Crystal	Space group	Method	Result
C10H12N2O4Zn	P2/c	r2SCAN+rVV10	elastic constant (C44) 11.3 GPa; elastic constant (C55) 24.3 GPa; elastic constant (C66) 9.6 GPa; elastic constant (C15) -14.6 GPa; elastic constant (C25) -7.4 GPa; elastic constant (C35) -9.9 GPa
Ti2IrGa3	P63/mmc	DFT-r2SCAN	volume 15.4 Å³ per atom
K2O12PdTe3	R-3m	DFT-r2SCAN	hole mass (in the ab plane) 5.3 m_e; hole mass (along c) 2.4 m_e
SrGdCrO4	I4mm	r2SCAN+U	formation energy -3.13 eV per atom
Ca6MgSr	R-3m	DFT-r2SCAN	volume 42.3 Å³ per atom
AgZn	I41/amd	DFT-r2SCAN	unscreened plasma energy of free electrons 8.43 eV; least unscreened plasma energy over polarisations 6.59 eV; lowest plasmon 8.96 eV; plasmonic quality −ε1/ε2 at 633 nm 1.5; sunlight absorbed by an opaque piece 20 %; daylight through a 10 nm film 28 %
P2S6Si	R3	r2SCAN+rVV10	mean Bader charge (Si) 2.32 e; mean Bader charge (P) 1.15 e; mean Bader charge (S) -0.77 e
Al3Ho	Pm-3m	DFT-r2SCAN	elastic constant (C11) 181 GPa; elastic constant (C12) 37.5 GPa; elastic constant (C44) 73.1 GPa